Calculated properties

DFT (PBEsol) gives monoclinic MoGaO₃(010) surface (space group C2/c) (film 9.1 angstroms in thickness) (remark: not the ground state; doubtful: the cell's symmetry or starting geometry may have kept it from a lower structure) a net magnetic moment μ of 0.20 μB per atom.